Simulation summary

Compound	System	Method	Remark	Change in the ferromagnetic slab's spin magnetic moment on monolayer formation [μB per molecule]
clean cobalt (0001) surface	ordered monolayer of the alcohol C18H38O (R-OH → RO* + ½ H2, R = octadecyl), 5.44 molecules/nm², 2 per cell	rev-vdW-DF2	not checked against measurements; uncertain by about 0.2 μB	0.0
clean nickel (111) surface	ordered monolayer of the sulfonic acid C6H6O3S (R-SO3H → RSO3* + ½ H2, R = phenyl), 4.81 molecules/nm², 2 per cell	rev-vdW-DF2	not checked against measurements; uncertain by about 0.2 μB	0.3